Cs2Mg2Te3 (C2/m) was studied in a fit to the RPA's screening (on r2SCAN's bands), where its inverse range of the screening equals 1.10 Å⁻¹.

Bi2O2Se (I4/mmm) was studied in a fit to the RPA's screening (on r2SCAN's bands), where its inverse range of the screening equals 1.29 Å⁻¹.